According to r²SCAN+rVV10, a short-circuited bottom SrRuO3(001) (SrO-terminated) / tetragonal P4mm BaTiO3(001) / top Ir(001) capacitor (17 cation planes terminated by TiO2, cubic perovskite SrRuO3 and fcc Ir electrodes strained to the film, abrupt, single domain, P pointing away from the top electrode after spontaneous back-switching from the opposite direction) (remark: not checked against measurements; a band edge is near the Fermi level in r2SCAN+rVV10, so carriers may spill into the film) has an out-of-plane zero-field polarization of the structure in the film's middle of 31.3 μC/cm².
According to GGA-PBEsol, Mg4 cluster on Rh(111) (lowest in energy among the flat-lying isomers) has a shortest Mg-Mg distance within the cluster of 3.09 Å, a shortest distance to a surface Rh atom of 2.50 Å, a net Bader charge on the cluster of 4.39 e, a net Hirshfeld spin moment on the cluster of 0.0 μB and an adhesion energy against the free cluster frozen in this shape (positive if bound) of 9.69 eV.
At the HSE06 hybrid DFT level, a boron-on-nitrogen antisite in boron nitride (F-43m) (charge state -1, total spin 1/2, approximate point group C3v) shows a net spin on all the B atoms of 0.79 electrons and a net spin on all the N atoms of 0.21 electrons.
According to DD-PBE0 on HSE06 geometries, substitutional niobium on the hafnium site neighboring substitutional carbon on the oxygen site in baddeleyite-type hafnium oxide (charge -2, spin 1/2, on the O site with 4 Hf at a mean 2.20 Å, about C1 symmetry, nucleus: O with 2 Hf at 2.03 to 2.09 Å and 1 Nb at 2.10 Å, 2.1 Å from the atom with the most spin) (remark: the sign means little, as η is near 1) has a quadrupole coupling eQVzz/h of ¹⁷O of -1.48 MHz.
According to DD-PBE0 on HSE06 geometries, substitutional zirconium on the aluminum site neighboring substitutional carbon on the aluminum site in sapphire (alumina) (charge -1, spin 1/2, about C1 symmetry, nucleus: O with 3 Al at 1.76 to 1.84 Å, 2.49 Å from the atom with the most spin) (remark: this charge is never the stable one) has an isotropic ¹⁷O hyperfine coupling a of -40.9 MHz, an axial ¹⁷O hyperfine coupling b (A∥ = a + 2b) of -7.06 MHz, a quadrupole coupling eQVzz/h of ¹⁷O of 2.68 MHz and a net spin on the atom (in its Voronoi cell) of 0.044 electrons.
According to RPBE//r²SCAN+rVV10, the ligand transfer Cl* + Zn(C2H5)2 → C2H5* + ZnCl(C2H5), which hands C2H5 to a top La atom (originally bonded to 8 Cl) on (10-10) surface of LaCl3 (1.96 nm² surface cell) (remark: r2SCAN+rVV10 missed its lab check on barriers; a lower path may exist) has an activation barrier (from the adsorbed state) of 0.98 eV, a transition-state energy (relative to the separated reactants) of 1.38 eV, a reverse barrier (from the adsorbed products) of 0.02 eV and an overall barrier (largest rise from any state to a later one, desorption included) of 1.38 eV.
At the r2SCAN meta-GGA level, vacancy-compensated Ba-doped Pca2₁ ZrO2, Ba on 6.25% of cation sites and vacancies on 3.12% of O sites ((111) epitaxial film, 0% biaxial strain, alloy modeled by one Zr30Ba2O62 SQS, polarization reversal of 32 formula units along the lowest path found without constraints) (remark: not checked against measurements) shows a switching barrier of 27.6 meV per formula unit.
At the transition-state theory on r²SCAN+rVV10 level, the etch step (*O)2SiF2 + Cl2(g) → (*O)SiClF2 + *OCl (Cl2 breaking the Si-O back bond) on amorphous SiO2 (4.1 F nm⁻²) (initial bond lengths at one Si site: Si–F 1.56 and 1.58 Å, Si–O 1.60 and 1.61 Å, cell area 1.45 nm²) (remark: this method missed its lab check on barriers; a lower path may exist; one patch of a glass that a learned potential made; one site of one small amorphous model; the surface is metastable, as it has a lower form) shows a log10 of the rate of crossing the barrier in s⁻¹ (from the gas at 1 Torr, per free site, 25 °C) of -41.9, a log10 of the rate of crossing the barrier in s⁻¹ (from the gas at 1 Torr, per free site, 250 °C) of -22.9, a log10 of the rate of crossing the barrier in s⁻¹ (from the gas at 1 Torr, per free site, 600 °C) of -12.6, a log10 of the rate constant of crossing the barrier in s⁻¹ (from the adsorbed state, 25 °C) of -37.6, a log10 of the rate constant of crossing the barrier in s⁻¹ (from the adsorbed state, 250 °C) of -16.3 and a log10 of the rate constant of crossing the barrier in s⁻¹ (from the adsorbed state, 600 °C) of -4.9.
According to B3LYP-D4/C-PCM with no outer waters, aqueous [Ga(NO3)3(H2O)3] (octahedral, singlet, ligand bound by 3 O; ligand, in any protonation state: nitrate) has a shortest bond length from Ga to the ligand's O of 2.005 Å, a longest bond length from Ga to the ligand's O of 2.021 Å, a shortest bond length from Ga to water of 1.987 Å and a longest bond length from Ga to water of 1.997 Å.
At the DLPNO-CCSD(T)/CBS//B3LYP-D4 plus ωB97M-V/SMD solvation level, the aqueous reaction HF + SiF3(CH2NH2) → CH3(NH2) + SiF4 (undissociated molecules at 1 mol/L in pure water, no explicit solvent) (remark: checked against only a few measurements; the continuum hydrates HF too weakly) shows a Gibbs energy of reaction at 25 °C of -122.9 kJ/mol.
At the r2SCAN meta-GGA level, hydrogen interstitial near the heterointerface of an amorphous ZrO2 film on amorphous Al2O3 (d = 0.3 Å from interface 2 into a-Al2O3, bonding: 1 O (q = +1), 2 Zr (q = -1)) (remark: one site in one model; a metastable level in HSE06; the H stays a proton, with its electrons on the stack's own atoms; the same calculation in HSE06 missed its lab check) shows a transition level above valence band of amorphous ZrO2 (0/-1) of 1.28 eV.
At the r²SCAN molecular dynamics level, the recoil ejection of Al from the surface of initially bare Al(111), then modified (added O: 4.8 per nm²) (kick along the outward normal to the Al atom, which has 8 Al-Al and 2 Al-O bonds to the surface and lies 0.70 Å below the highest atom, 0.83 nm² cell at 0 K, one trajectory after a recoil of 6.754 eV) shows a gain in potential energy (at 66.42 fs) of 4.52 eV, a gain in potential energy (at 83.76 fs) of 5.13 eV, a gain in potential energy (at 104.76 fs) of 5.32 eV and a gain in potential energy (at 128.76 fs) of 5.58 eV.
At the r2SCAN meta-GGA level, one impact of a neutral 5 eV O atom on restructured amorphous Si3N4 with fluorine and NH (normal incidence, b(H) = 1.77 Å and b(N) = 1.30 Å, with H 0.7 Å above the top and N at it, T_s = 0 K) (remark: not checked against measurements; one trajectory, not a mean; a learned potential made the glass) shows a lasting energy change (of the relaxed slab holding the O and whatever left it, at rest, over the untouched slab and the free projectile) of -1.04 eV.
According to ωB97X-D3(BJ), gaseous ScCpCl2 has a dipole moment of 3.91 D.
At the r2SCAN meta-GGA level, an In atom (neighbours O at 2.13, 2.18, 2.22, 2.40 and 2.44 Å; H at 1.81 Å; nearest metal In at 3.05 Å; 1.81 Å from the defect) at interstitial H (charge -1; as H on metal; nearest metals In at 1.8 Å, In at 2.0 Å, In at 2.9 Å, In at 3.1 Å and In at 3.1 Å) in amorphous In2O3 (remark: not checked against measurements; a learned potential made the glass; usually not the lowest form at this charge; includes a lasting rearrangement of the glass; without the cell's charged background, about 0.2 eV higher per unit of positive charge; with the core hole its sign may differ) shows an initial-state In 1s binding-energy shift (relative to its element's mean in the defect-free film) of 0.38 eV and an initial-state In 1s binding-energy shift (relative to the same atom without the defect) of 0.14 eV.
According to r²SCAN+rVV10, Ca- and W-codoped o-Hf0.5Zr0.5O2 (Pca2₁), Ca at 3.12% and W at 3.12% of the cation sublattice (no applied stress, Hf15Zr15CaWO64 quasirandom supercell (one configuration), homogeneous reversal via polar-spacer layer interchange) has a volume per cation site (at the transition state) of 33.74 Å³ and a computed band gap (at the transition state) of 3.16 eV.
At the DD-PBE0 on HSE06 geometries level, substitutional titanium on the magnesium site neighboring substitutional aluminum on the magnesium site in magnesium oxide (charge +1, spin 1, about C2v symmetry, nucleus: Mg with 6 O at 2.09 to 2.30 Å, 2.98 Å from the atom with the most spin, mean of 2 alike) shows a quadrupole coupling eQVzz/h of ²⁵Mg of 6.02 MHz and a net spin on the atom (in its Voronoi cell) of 0.010 electrons.
At the CCSD(T)//ωB97X-D3(BJ) level, the gas-phase dissociation AlMe(acac) → Al(acac) + CH3 (acac: acetylacetonato) (remark: not checked against measurements) shows a bond dissociation energy at 0 K of 1.89 eV.
According to LAK on r²SCAN geometries, an O atom (bonded to 1 In, 1 Ga and 1 Zn; 3.88 Å from the defect) at interstitial H (charge -1; as H on metal; nearest metals In at 1.9 Å, In at 2.0 Å, Zn at 2.3 Å, Zn at 2.8 Å and In at 3.2 Å) in amorphous multicomponent oxide with In, Ga and Zn cations in a mole ratio of 3:1:2 (remark: such values missed their lab check; a learned potential made the glass; usually not the lowest form at this charge) has a quadrupole coupling C_Q of ¹⁷O of 3.94 MHz.
At the rev-vdW-DF2 level, H adatoms on Al/Cu-terminated η2-CuAl(001), axes b < c < a (surface cell area 1.23 nm²) (remark: the surface itself rearranges; at best metastable in rev-vdW-DF2; may be far too high, as forms that rebuild the surface were set aside) shows a work function (23.5 per nm²) of 4.92 eV and a mean Bader charge per adsorbate (23.5 per nm²) of -0.62 e.
At the r2SCAN meta-GGA level, I_S-doped wurtzite CdS (P63mc, 6.25% of S sites, 1.2×10²¹ cm⁻³) (without spin-orbit coupling, r2SCAN+rVV10 cell size and shape kept as before doping, periodically spaced neutral dopants) (remark: not checked against measurements) shows a dopant scattering potential for electrons (rms matrix element times cell volume, between states 0.47 Å⁻¹ apart and 0.85 eV from the band edge) of 46 eV Å³.
According to r²SCAN+rVV10, the reaction Cu* + Hacnac(g) → Cu(acnac)* + H* (on O) (acnac = 4-iminopent-2-en-2-olate) at a top Cu atom (originally bonded to 3 O) on pristine CuO(111) surface (1.39 nm² surface cell) (remark: not checked against measurements; r2SCAN+rVV10 distorts this crystal's cell) has a reaction energy of the ligand's uptake of -2.09 eV.
At the ωB97X-D3(BJ) level, the gas-phase formation of GaBrF2 and BBr2F from GaF3 and BBr3 via ligand exchange shows a Ga-F distance (reacting bond in the first reactant) of 1.73 Å, a Ga-F Mayer bond order (reacting bond in the first reactant) of 1.06, a Hirshfeld charge on the Ga in the first reactant of 0.83 e, a B-Br distance (reacting bond in the second reactant) of 1.89 Å, a B-Br Mayer bond order (reacting bond in the second reactant) of 1.38 and a Hirshfeld charge on the B in the second reactant of 0.09 e.
According to DD-RSH-CAM, substitutional bismuth on the gallium site in ordered Ga0.875Al0.125As (F-43m) (alloy with ordered site occupancy, 4a crystallographic site with 4 adjacent arsenic atoms, 2.46 Å away on average) has a highest stable charge of 2 e and a lowest stable charge of 0.00 e.